{"formula": "monoclinic HfO2", "sg": "P21/c", "case": "In on Hf's site, net spin 1 μB at charge 0 and 0 μB at charge -1", "xc": "r2SCAN meta-GGA", "remark": "the same atoms are lower as another defect; depends on the cell's size; from an extrapolated curve; such values missed their lab check", "relaxation energy (charge 0, from the geometry of charge -1) [eV]": 0.31, "Huang Rhys factor (charge 0, from the geometry of charge -1)": 4.6}
{"formula": "aluminum nitride AlN", "case": "N–Ge defect pair (N(i)–Ge(Al)), charge-state-specific ground-state geometry", "xc": "DD-r2SCAN", "remark": "not checked against measurements", "relaxation volume (charge 0) [Å³]": 10.3, "slope of the formation energy with tensile biaxial strain in the (001) plane (charge 0) [meV/%]": -261, "slope of the formation energy with tensile strain under uniaxial stress along [100] (charge 0, minimum over orientations) [meV/%]": -137, "slope of the formation energy with tensile strain under uniaxial stress along [100] (charge 0, maximum over orientations) [meV/%]": -5}
{"formula": "NiAl intermetallic", "sg": "Pm-3m, #221", "case": "N(i) migration", "xc": "PBEsol + harmonic transition-state theory on rescaled r2SCAN geometries and vibrations", "remark": "not checked against measurements", "log10 of the diffusivity in m²/s (100 °C)": -12.7, "log10 of the diffusivity in m²/s (400 °C)": -10.0, "log10 of the diffusivity in m²/s (800 °C)": -8.8, "activation energy of diffusion (Arrhenius slope at 400 °C) [eV]": 0.44, "log10 of the diffusion prefactor D0 in m²/s (400 °C)": -6.7}
{"formula": "bare (001) face of tetragonal-phase SrTiO3, terminated by a TiO2 plane", "case": "etch step *TiF2 + HF(g) → *TiF2-F + H (on 1 O) (HF splitting its H-F bond; once the site has reacted with 2 HF), A = 1.21 nm² per surface cell", "xc": "rev-vdW-DF2//r2SCAN+rVV10", "remark": "not checked against measurements; other bonds change too; the product isn't quite the equation's; the reference surface relaxed to a lower form", "reaction energy (from the separated reactants to the product) [eV]": -1.69}
{"formula": "reaction of SiF3–OSi(OH)3 (model compound for SiO2) with H3PO4 and the H3O⁺ ion that cleaves the Si–O linkage in water", "case": "associative mechanism, 3 additional explicit waters, preformed etchant complex at 1 mol/L", "xc": "ωB97M-V/C-PCM//B3LYP-D4", "remark": "this method missed its lab check; in ωB97M-V/SMD it lies below a neighboring minimum, so is no barrier from that side; a structure keeps a stray imaginary mode; the vibrations don't confirm a saddle", "Gibbs energy of the third transition state relative to the separated reactants (H transfer, 25 °C) [kJ/mol]": 44.0}
{"formula": "InGaZnO4 with an amorphous structure", "case": "In atom (bonded to 5 O; to 4 O without the defect; 3.84 Å from the defect) at an O vacancy holding two H (charge 0; as two H on metals; the missing O was bonded to 3 In and 1 Zn; nearest metals Zn at 1.9 Å, In at 2.2 Å, In at 2.2 Å, In at 2.3 Å and Zn at 3.0 Å)", "xc": "HSE06 on r2SCAN geometries", "remark": "such values missed their lab check, which had only other elements; a learned potential made the glass; the sign means little, as η is near 1", "quadrupole coupling C_Q of ¹¹⁵In [MHz]": -284}
{"formula": "Ruddlesden-Popper phase Ca4Ti3O10", "case": "stress-free, space group P21/c, the ideal Ruddlesden-Popper cell's axes a ≤ b, single domain at 0 K and fixed strain", "xc": "r2SCAN+rVV10 with PBEsol's Born charges and ε∞", "remark": "this method missed its lab check; the Ruddlesden-Popper cell can't hold tilts that may lower it", "permittivity between fields of ±1 MV/cm (along b)": 123, "polarization induced by 1 MV/cm (along b) [μC/cm²]": 10.80, "energy density stored at 1 MV/cm (along b) [J/cm³]": 4.78}
{"formula": "a shorted capacitor of tetragonal (P4mm) PbTiO3 (001) between RuO2-ended SrRuO3(001) electrodes", "case": "25 cation planes thick, ending in PbO, cubic perovskite SrRuO3 strained to fit the film, abrupt single-domain model", "xc": "r2SCAN+rVV10", "remark": "not checked against measurements; carriers spilled into the film in r2SCAN+rVV10, so barriers and fields reflect a pinned band edge, not the interface", "out-of-plane zero-field polarization of the structure in the film's middle [μC/cm²]": 77.6, "electric displacement field in the film's middle [μC/cm²]": 75.9}
{"formula": "bare (0001)-oriented ruthenium surface", "case": "ordered monolayer of the carboxylic acid C13H23F3O2 (R-COOH → RCOO* + ½ H2, R = 12,12,12-trifluorododecyl), areal density 4.54 nm⁻², 2-molecule supercell", "xc": "BEEF-vdW on rev-vdW-DF2 geometries", "remark": "not checked against measurements", "reaction energy per molecule (from the uncoated surface and the gas, negative if favourable) [eV]": -1.82, "work function of the uncoated surface [eV]": 5.23}
{"formula": "gas-phase dissociative ionization e⁻ + SiH(NHMe) → SiH + NHMe⁺ (rearranged) + 2 e⁻", "xc": "r2SCAN-D4//ωB97X-D3(BJ)", "remark": "not checked against measurements", "thermochemical threshold energy at 0 K [eV]": 10.31}
{"formula": "neutral Si atom interacting with a neutral Pd atom in vacuum", "case": "lowest of the calculated electronic states", "xc": "scalar-relativistic r2SCAN", "highest occupied orbital energy (1.1 Å apart) [eV]": -4.44, "highest occupied orbital energy (1.2 Å apart) [eV]": -4.18, "highest occupied orbital energy (1.3 Å apart) [eV]": -4.03, "highest occupied orbital energy (1.4 Å apart) [eV]": -4.24, "highest occupied orbital energy (1.5 Å apart) [eV]": -4.37, "highest occupied orbital energy (1.6 Å apart) [eV]": -4.46}
{"formula": "gaseous In(NMe2)2⁻", "case": "singlet, anion of: bis(dimethylamido)indium", "xc": "ωB97X-D3(BJ)", "In-N distance (center to ligand) [Å]": 2.172, "N-In-N angle [degrees]": 94}